Hf0.5Zr0.5O2:Sn (Pca2₁, Sn on 6.25% of cation sites), (111) layer biaxially strained by -2%, one Hf15Zr15Sn2O64 quasirandom cell, no configurational averaging; r2SCAN+rVV10 (remark: not checked against measurements); εr^S (static, mean): 21.4; clamped out-of-plane dielectric constant of the film (static): 22.6; mean high-frequency relative permittivity: 4.89; εaa(0) at fixed strain, a being the long axis: 18.8; ε22^S (static): 22.4; clamped static relative permittivity along the polar axis c: 23.0
non-crystalline In-Ga oxide of metal composition In:Ga = 1:2, Ga atom (neighbours O at 1.87, 1.96, 1.97 and 2.00 Å; H at 1.70 Å; nearest metal Ga at 3.04 Å; 1.7 Å from the defect) at an O vacancy holding one H (charge -1; as H on metal; the missing O was bonded to 3 In and 1 Ga; nearest metals Ga at 1.8 Å, In at 2.2 Å, In at 2.4 Å, In at 2.7 Å and Ga at 2.8 Å); LAK on r2SCAN geometries (remark: such values missed their lab check; a learned potential made the glass; metals trap two of the electrons, and in HSE06 such forms are almost never as stable as charge +1; includes a lasting rearrangement of the glass; the sign means little, as η is near 1); ⁷¹Ga C_Q: 8.1 MHz; EFG tensor asymmetry: 0.95